DFT results

According to transition-state theory on r2SCAN+rVV10, the reaction O-[C4H12NSi]* + HfCp(OMe)3 → O-Hf(C5H5)(OMe)2* + [C4H12NSi]OMe (HfCp(OMe)3 = (cyclopentadienyl)trimethoxohafnium) at a full inhibitor layer of bis(dimethylamino)dimethylsilane (bound by SiMe2(NMe2)2 + H* → SiC4H12N* + C2H7N; 2.1 per nm²), less one molecule per cell, on OH-terminated amorphous SiO2 (4.1 OH nm⁻²) (1.45 nm² periodic slab, gas held at 10 Pa) (remark: not checked against measurements; from a constrained structure, not a true saddle; one patch of a glass that a learned potential made; the reference layer relaxed to a lower form; the slab has a lower form; with estimated vibrations) has a log10 of the site-normalized net reaction rate in s⁻¹ at 150 °C, with competing channels neglected of -13.3, a log10 of the site-normalized net reaction rate in s⁻¹ at 250 °C, with competing channels neglected of -11.8 and a log10 of the site-normalized net reaction rate in s⁻¹ at 350 °C, with competing channels neglected of -10.7. At the transition-state theory on r2SCAN+rVV10 level, the reaction [C4H10N]* + MoCl5 → Cl* + [C4H10N]MoCl4* at a full inhibitor layer of butylamine (bound by BuNH2 → C4H10N* + ½ H2; 6.1 per nm²), less one molecule per cell, on W(110) (clean surface) (1.48 nm² periodic slab, gas held at 10 Pa) (remark: not checked against measurements; from a constrained structure, not a true saddle; the adsorbed precursor is ionized, so this holds only at about one per cell; the rate leaves out the wait in a deeper state, so may be far too fast; the top may be a constrained point on the way into the layer; with estimated vibrations) shows a log10 of the site-normalized net reaction rate in s⁻¹ at 250 °C, with competing channels neglected of 4.1, a log10 of the site-normalized net reaction rate in s⁻¹ at 400 °C, with competing channels neglected of 4.1 and a log10 of the site-normalized net reaction rate in s⁻¹ at 550 °C, with competing channels neglected of 4.0. At the transition-state theory on rev-vdW-DF2//r2SCAN+rVV10 level, the reaction O-H* + SiMe3(OMe) → O-SiMe3* + MeOH (SiMe3(OMe) = methoxytrimethylsilane) on amorphous HfO2 with 6.7 OH per nm² (1.19 nm² cell, gas at 10 Pa) (remark: this method missed its lab check on sticking probabilities; one patch of a glass that a learned potential made) shows a log10 of the site-normalized net reaction rate in s⁻¹ at 150 °C, with competing channels neglected of -3.9, a log10 of the site-normalized net reaction rate in s⁻¹ at 250 °C, with competing channels neglected of -3.7, a log10 of the site-normalized net reaction rate in s⁻¹ at 350 °C, with competing channels neglected of -3.6 and a log10 of the site-normalized net reaction rate in s⁻¹ at 450 °C, with competing channels neglected of -3.5. At the transition-state theory on optB88-vdW//r2SCAN+rVV10 level, the reaction Ru(tmm)(CO)3 → Ru(tmm)(CO)2* + CO (Ru(tmm)(CO)3 = tricarbonyl(trimethylenemethane)ruthenium) at a full inhibitor layer of bis(dimethylamino)dimethylsilane (bound by SiMe2(NMe2)2 + H* → SiC4H12N* + C2H7N; 2.0 per nm²) on β-phase Si3N4(0001) covered by 6.0 OH and 6.0 NH per nm² (1.50 nm² periodic slab, gas held at 10 Pa) (remark: not checked against measurements; from a constrained structure, not a true saddle; the final products' energy is unknown; the slab has a lower form; with estimated vibrations) shows a log10 of the site-normalized net reaction rate in s⁻¹ at 150 °C, with competing channels neglected of -38.1, a log10 of the site-normalized net reaction rate in s⁻¹ at 250 °C, with competing channels neglected of -30.8 and a log10 of the site-normalized net reaction rate in s⁻¹ at 350 °C, with competing channels neglected of -25.9. According to transition-state theory on r2SCAN+rVV10, the reaction HfCp(NMe2)3 → Hf(C5H5)(NMe2)2* + NMe2* (HfCp(NMe2)3 = (cyclopentadienyl)tris(dimethylamido)hafnium) at a full inhibitor layer of 1-hexyne (bound by BuCCH → C6H9* + ½ H2; 6.3 per nm²) on Ru(0001) (clean surface) (1.57 nm² periodic slab, gas held at 10 Pa) (remark: not checked against measurements; a surface atom is drawn up, over an unknown barrier; from a constrained structure, not a true saddle; the final products' energy is unknown; with estimated vibrations) has a log10 of the site-normalized net reaction rate in s⁻¹ at 150 °C, with competing channels neglected of -115.1, a log10 of the site-normalized net reaction rate in s⁻¹ at 250 °C, with competing channels neglected of -94.4 and a log10 of the site-normalized net reaction rate in s⁻¹ at 350 °C, with competing channels neglected of -80.3. At the transition-state theory on r2SCAN+rVV10 level, the reaction MoCl5 → MoCl4* + Cl* at a full inhibitor layer of butylphosphonic acid (bound by BuPO3H2 + OH* → PC4H10O3* + H2O; 5.4 per nm²), less one molecule per cell, on OH-terminated amorphous Al2O3 (7.2 OH nm⁻²) (1.11 nm² periodic slab, gas held at 10 Pa) (remark: not checked against measurements; a surface atom is drawn up, over an unknown barrier; an unconfirmed saddle; one patch of a glass that a learned potential made; the product can fall back, so it assumes a further step that takes 1 s; the reference layer relaxed to a lower form; the slab has a lower form; with estimated vibrations) shows a log10 of the site-normalized net reaction rate in s⁻¹ at 250 °C, with competing channels neglected of -8.9, a log10 of the site-normalized net reaction rate in s⁻¹ at 400 °C, with competing channels neglected of -7.6 and a log10 of the site-normalized net reaction rate in s⁻¹ at 550 °C, with competing channels neglected of -8.3.